Simulation summary

[r2SCAN meta-GGA] triclinic Pb2HIO6 [P1]: hole mass (at 16° from [011]) = 0.92 m_e, hole mass (at 4° from [01−1]) = 2.4 m_e, hole mass (at 16° from the normal to the bc plane) = 4.3 m_e
[r2SCAN meta-GGA] tetragonal Al6NbHf [P4/mmm]: interband ε2 (3 eV) = 26, interband ε2 (5 eV) = 15
[r2SCAN meta-GGA] tetragonal ZnAg5F8 [I-4]: net magnetic moment = 0.07 μB per atom
[r2SCAN meta-GGA] monoclinic TmP5 (thulium pentaphosphide) [P21/m]: hole mass (at 11° from a) = 0.57 m_e, hole mass (along b) = 0.62 m_e, hole mass (at 11° from the normal to the ab plane) = 1.3 m_e
[r2SCAN+rVV10] GdI3 [R-3]: energy above hull = 0.0 meV/atom, cohesive energy = 3.76 eV/atom, density = 5.20 g/cm³, formation energy with spin-orbit coupling = -1.577 eV/atom [experiment: formation enthalpy -618 kJ/mol (hexagonal); GdI3 (R-3): density 5.2 g/cm³ (single crystal, Ce-doped)]
[r2SCAN+rVV10] RbAg2TaBr8 [P-1]: mean Bader charge (Rb) = 0.87 e, mean Bader charge (Ag) = 0.50 e, mean Bader charge (Ta) = 2.29 e, mean Bader charge (Br) = -0.52 e
[r2SCAN meta-GGA] orthorhombic InScZnO4 [Imma]: electrons per atom (filled shells, Zn 3d) = 9.9, band centre from the valence band top (filled shells, Zn 3d) = -4.01 eV, electrons per atom (filled shells, Sc 3d) = 1.2, band centre from the valence band top (filled shells, Sc 3d) = -2.45 eV, electrons per atom (filled shells, In 5s) = 0.5, band centre from the valence band top (filled shells, In 5s) = -4.59 eV
[r2SCAN meta-GGA] orthorhombic Ga3Ir2Y [Cmcm]: interband ε2 (3 eV) = 9.0, interband ε2 (5 eV) = 11
[r2SCAN meta-GGA] monoclinic UCu2Rb2S4 [C2/m]: sizes of spin moments (with spin-orbit coupling, U) = 1.82 μB
[r2SCAN+rVV10] monoclinic La6Sb3As2P [C2/m] (remark: metallic, and in good metals electrons carry most of the heat): bulk over shear modulus = 1.68, longitudinal sound speed = 4.39 km/s, transverse sound speed = 2.53 km/s, mean sound speed = 2.81 km/s, Debye temperature = 264 K, minimum lattice thermal conductivity = 0.52 W/(m K)
[r2SCAN meta-GGA] rhombohedral Ga6PdRuBa2 [R-3m]: mean interband ε2 from 800 to 2500 nm = 36
[r2SCAN meta-GGA] rhombohedral Ag4EuSb2 [R-3m]: band centre from the Fermi level (filled shells, Sb 5s) = -9.90 eV, electrons per atom (filled shells, Sb 5p) = 3.9, band centre from the Fermi level (filled shells, Sb 5p) = -3.04 eV